DFT results

- methylated amorphous SiO2 (a model of SiOCH), with 2.8 Si-CH3 and 1.4 OH per nm², bis(cyclopentadienyl)ruthenium adsorbed on a full inhibitor layer of butylphosphonic acid (bound by BuPO3H2 + OH* → PC4H10O3* + H2O; 0.7 per nm²), 1.45 nm² cell: rev-vdW-DF2//r2SCAN+rVV10 (remark: not checked against measurements; one patch of a glass that a learned potential made; the slab may have a lower form) molecular adsorption energy (negative if bound) -0.67 eV